Simulation summary

PBEsol on HSE06 geometries predicts that the Mg–Mg complex (Mg_Al–Mg_Al) in α-aluminum(III) oxide (R-3c) (charge 0, spin 1, about Ci symmetry, nucleus: Al with 6 O at 1.83 to 2.01 Å, 1.84 Å from the atom with the most spin, mean of 2 alike) has a ²⁷Al quadrupolar coupling constant of 3.47 MHz and a net unpaired spin inside the atomic Voronoi polyhedron of -0.004 electrons. r2SCAN on HSE06 geometries predicts that the Mg–Ti complex (Mg_Al–Ti_Al) in wurtzite aluminium nitride (P6_3mc) (charge +1, spin 1/2, about Cs symmetry, nucleus: Al with 4 N at 1.87 to 1.91 Å, 1.91 Å from the atom with the most spin, mean of 2 alike) has a ²⁷Al quadrupolar coupling constant of 5.09 MHz and a net unpaired spin inside the atomic Voronoi polyhedron of -0.004 electrons.